Calculated properties

Within DFT (PBE), a freestanding sheet of Sn2CO2 (biaxially strained in plane by +1.5%) is found to have a calculated VBM–CBM gap of 0.98 eV. Within HSE06@PBE, HfZrO4 (P-4m2) (+1% biaxial strain in the (001) plane) is found to have a calculated VBM–CBM gap of 6.08 eV. YGaN2 (P3m1, #156) (in the InGaN2 lattice) was studied in GW (G0W0@PBE), where its calculated VBM–CBM gap equals 1.86 eV. Within HSE06@PBE, K3GaSe3 (P21/c) is found to have a calculated VBM–CBM gap of 2.92 eV.